Simulation summary

Within RPBE//rev-vdW-DF2, the reaction Mo(CH2CHCH2)Cp(CO)2* → Mo(CH2CHCH2)Cp(CO)* + CO* on Mo(321) (remark: an adsorbate's ring lies on the surface, and has nearly left its metal) is found to have an E$_{TS}$ − E$_{IS}$, with the adsorbed reactant as initial state of 0.37 eV.
Within rev-vdW-DF2, the dissociation of SiH$_{3}$N(CH$_{3}$)$_{2}$* into N(CH$_{3}$)$_{2}$* and SiH$_{3}$* on the Si-terminated CoSi$_{2}$(111) slab precovered by CH$_{2}$CHCH$_{2}$ at 6.3 per nm² (1.12 nm² cell) (remark: this method missed its lab check on clean surfaces' barriers; the surface itself rearranges; the barrier may be too high, as the path starts above the reactants' lowest state; the layer rearranges into a higher form than its reference, and a lower one may exist; the search may have missed a lower arrangement of the layer; the barrier may be too low, as DFT didn't follow the whole path; a lower path may have been missed) is found to have an E$_{TS}$ − E$_{IS}$, with the adsorbed reactant as initial state of 7.03 eV.
AlH(CH$_{3}$)Cl(a) → Al(CH$_{3}$)Cl(a) + H(a) on the Al-terminated (100) face of NiAl was studied in r2SCAN+rVV10//rev-vdW-DF2 (remark: the same calculation in rev-vdW-DF2 missed its lab check), where its E$_{TS}$ − E$_{IS}$, with the adsorbed reactant as initial state equals 0.47 eV and its energy of the activated complex relative to the reactant in the gas phase equals -2.31 eV.
the reaction Ru(C6H6)(chd)* → Ru(C6H6)* + chd* on Ru(10-15) precovered with 11.8 H per nm² (1.69 nm² cell, chd: 1,3-cyclohexadiene) was studied in RPBE//rev-vdW-DF2 (remark: an adsorbate's ring lies on the surface, and has nearly left its metal; DFT didn't follow the whole path; the reactant is unbound in this method, so this means little), where its E$_{TS}$ − E$_{IS}$, with the adsorbed reactant as initial state equals 0.54 eV.
Within RPBE//rev-vdW-DF2, the reaction Me-amd* → CH3CNCH3* + CH3N* on Al-terminated Ni2Al3(10-11) (Me-amd: N,N'-dimethylacetamidinate) is found to have an E$_{TS}$ − E$_{IS}$, with the adsorbed reactant as initial state of 0.84 eV.
Within rev-vdW-DF2, the reaction AlH3(N(CH3)3)* → AlH3* + N(CH3)3* on Rh(111) precovered with 9.9 F per nm² (1.01 nm² cell) (remark: this method missed its lab check on clean surfaces' barriers; an adsorbed state may be short-lived; it may split as it lands) is found to have an E$_{TS}$ − E$_{IS}$, with the adsorbed reactant as initial state of 2.27 eV.
the reaction Ir(Me-amd)(CO)2* → Ir(CO)2* + Me-amd* on Ir(111) precovered with 7.4 O per nm² (1.61 nm² cell, Me-amd: N,N'-dimethylacetamidinate) was studied in RPBE//rev-vdW-DF2 (remark: DFT didn't follow the whole path; the reactant is unbound in this method, so this means little), where its E$_{TS}$ − E$_{IS}$, with the adsorbed reactant as initial state equals 0.62 eV.
the reaction Al(CH3)2Cl* → Al(CH3)2* + Cl* on Al-terminated θ-CuAl2(001) precovered with 3.8 (Cp) per nm² (1.83 nm² cell) was studied in r2SCAN+rVV10//rev-vdW-DF2 (remark: the same calculation in rev-vdW-DF2 missed its lab check on clean surfaces' barriers; the surface itself rearranges; an adsorbed state may be short-lived; the barrier may be far too high, as the path may not begin at the reactant's lowest pose; the layer rearranges into a higher form than its reference, and a lower one may exist; the search may have missed a lower arrangement of the layer; only an estimate, as no saddle converged), where its E$_{TS}$ − E$_{IS}$, with the adsorbed reactant as initial state equals 1.41 eV.
the dissociation of adsorbed AlH$_{2}$F into adsorbed AlH$_{2}$ and F on the Al/Ru-terminated RuAl(110) surface was studied in r2SCAN+rVV10//rev-vdW-DF2 (remark: the same calculation in rev-vdW-DF2 missed its lab check; the slab's lower magnetic state isn't used; the top lies below the separated reactants or products), where its E$_{TS}$ − E$_{IS}$, with the adsorbed reactant as initial state equals 1.59 eV and its energy of the activated complex relative to the reactant in the gas phase equals -2.71 eV.
Within optB88-vdW//rev-vdW-DF2, the elementary step CH$_{3}$C(C)NH* + * → CH$_{3}$CNH* + C* on Pt(111) (remark: the same calculation in rev-vdW-DF2 missed its lab check) is found to have an E$_{TS}$ − E$_{IS}$, with the adsorbed reactant as initial state of 1.05 eV.
Within RPBE//rev-vdW-DF2, MoCl$_{4}$(ads) → MoCl$_{3}$(ads) + Cl(ads) on tetragonal MoSi$_{2}$(110) (Mo/Si termination) is found to have an E$_{TS}$ − E$_{IS}$, with the adsorbed reactant as initial state of 0.57 eV and an energy of the activated complex relative to the reactant in the gas phase of -2.51 eV.
Within r2SCAN+rVV10//rev-vdW-DF2, the reaction Ni(CH3N(CH3)CH2CHN(CH3)CH3)* → Ni* + CH3N(CH3)CH2CHN(CH3)CH3* on Ni/Si-terminated NiSi(010) (axes b < a < c) (remark: the same calculation in rev-vdW-DF2 missed its lab check) is found to have an E$_{TS}$ − E$_{IS}$, with the adsorbed reactant as initial state of 1.01 eV.
Within r2SCAN+rVV10//rev-vdW-DF2, the reaction SiH2I2* → SiHI2* + H* on Ni-terminated δ-Ni2Si(100) (axes b < a < c) precovered with 2.9 CH2CHCH2 per nm² (1.05 nm² cell) (remark: the same calculation in rev-vdW-DF2 missed its lab check on clean surfaces' barriers; the layer rearranges into a higher form than its reference, and a lower one may exist; it may split as it lands) is found to have an E$_{TS}$ − E$_{IS}$, with the adsorbed reactant as initial state of 0.10 eV.
the dissociation of adsorbed HCHO into adsorbed CH$_{2}$ and O on the Hf/N-terminated HfN(100) surface was studied in rev-vdW-DF2 (remark: this method missed its lab check), where its E$_{TS}$ − E$_{IS}$, with the adsorbed reactant as initial state equals 0.99 eV and its energy of the activated complex relative to the reactant in the gas phase equals -1.37 eV.
Within optB88-vdW//rev-vdW-DF2, the reaction OH* → H* + O* on Si/Ti-terminated C54-TiSi2(131) (axes a < b < c) (remark: the same calculation in rev-vdW-DF2 missed its lab check; the surface itself rearranges) is found to have an E$_{TS}$ − E$_{IS}$, with the adsorbed reactant as initial state of 0.82 eV.
the reaction SiCl4* → SiCl3* + Cl* on Si-terminated PtSi(011) (axes b < a < c) precovered with 3.8 PF3 per nm² (1.58 nm² cell) was studied in optB88-vdW//rev-vdW-DF2 (remark: the same calculation in rev-vdW-DF2 missed its lab check on clean surfaces' barriers; the layer has a lower arrangement that the search missed; the barrier may be too high, as the path starts above the reactants' lowest state; the surface itself rearranges; the layer rearranges into a higher form than its reference, and a lower one may exist), where its E$_{TS}$ − E$_{IS}$, with the adsorbed reactant as initial state equals 1.04 eV and its energy of the activated complex relative to the reactant in the gas phase equals 0.51 eV.
the CH$_{3}$CH$_{2}$CH$_{3}$* → CH$_{3}$CH$_{2}$CH$_{2}$* + H* step on a η2-CuAl(001) slab with Al/Cu termination, Miller indices referred to axes b < c < a was studied in RPBE//rev-vdW-DF2 (remark: the reactant is unbound in this method, so this means little), where its E$_{TS}$ − E$_{IS}$, with the adsorbed reactant as initial state equals 1.51 eV.
Within RPBE//rev-vdW-DF2, the reaction SiH4* → SiH3* + H* on Si-terminated MnP-type RhSi(011) (axes b < a < c) precovered with 12.6 Si per nm² (1.58 nm² cell) (remark: the search may have missed a lower arrangement of the layer; the reactant is unbound in this method, so this means little) is found to have an E$_{TS}$ − E$_{IS}$, with the adsorbed reactant as initial state of 0.46 eV.